Computed values

Calculations on RuCp2 adsorbed on bare Nb(110) (coverage 0.81 per nm², intact) with vdW-DF2 (remark: partly dissociated, with a bond stretched by over 18%) yield a minimum Ru-Nb distance between adsorbate Ru and surface Nb of 2.57 Å.